Calculated properties

crystal	space group	theory	energy of formation [eV per atom]	experimental value
Na$_{2}$Ca$_{3}$Br$_{6}$Cl$_{2}$	R$\bar{3}$m	r2SCAN+rVV10	-2.2	-
Ag$_{2}$MgGeTe$_{4}$	I$\bar{4}$2m	r2SCAN	-0.3	-
cesium indium antimonide CsInSb$_{4}$	Pnma	r2SCAN+rVV10	-0.3	-
zinc aluminum oxide Zn$_{4}$AlO$_{5}$	I$\bar{4}$	r2SCAN	-1.9	-
magnesium nickel oxide Mg$_{9}$Ni$_{8}$O$_{18}$	P321	r2SCAN+U	-2.1	-
Sc$_{3}$Zr$_{4}$Tc$_{16}$Al intermetallic	P3m1	PBEsol	-0.3	-
vanadium tungsten oxide VWO$_{4}$	P2/c	HSEsol	-2.4	-
potassium lithium beryllium fluoride K$_{3}$LiBe$_{2}$F$_{8}$	P$\bar{3}$m1	r2SCAN	-3.3	-
cesium barium antimonide CsBaSb	P4/nmm	r2SCAN	-1.0	-
V2WO8	Pmmn	r2SCAN+rVV10	-2.4	-
BaSrHgSn intermetallic	F$\bar{4}$3m	r2SCAN	-0.7	-
rutile nickel fluoride	P4$_{2}$/mnm	r2SCAN+U	-2.3	formation enthalpy -652 kJ/mol (rutile)
magnesium aluminum oxide Mg$_{5}$Al$_{6}$O$_{14}$	P1	r2SCAN	-3.1	-
AgAlSi$_{2}$As$_{4}$	I$\bar{4}$2m	r2SCAN	-0.1	-
aluminum nitride	Fm$\bar{3}$m	r2SCAN	-1.5	AlN (hexagonal, P63mc): formation enthalpy -318 kJ/mol (298.15 K)
tantalum vanadium boride TaV$_{3}$B$_{6}$	Amm2	r2SCAN	-0.8	-
scandium bromide	R$\bar{3}$c	r2SCAN+rVV10	-1.9	ScBr3 (R-3): formation enthalpy -743.1 kJ/mol (298 K)
cesium copper tantalum fluoride Cs$_{4}$CuTa$_{3}$F$_{22}$	P$\bar{1}$	r2SCAN+rVV10	-3.3	-
ScMg3Pt4	Pmma	r2SCAN	-1.0	-
lanthanum nickel germanide LaNiGe$_{3}$	I4mm	r2SCAN	-0.6	-
palmierite-type Ba$_{3}$Nb$_{2}$O$_{8}$	R$\bar{3}$m	r2SCAN	-3.2	-
strontium manganese oxide Sr$_{7}$Mn$_{4}$O$_{15}$	I4/mmm	r2SCAN+U	-2.7	-
thallium(I) sulfide	P$\bar{3}$m1	vdW-DF-cx	-0.3	Tl2S (R-3): formation enthalpy -97.1 kJ/mol, or -0.335 eV/atom (298 K)
titanium niobium vanadium oxide TiNb$_{4}$V$_{3}$O$_{10}$	C2/c	r2SCAN+U	-2.5	-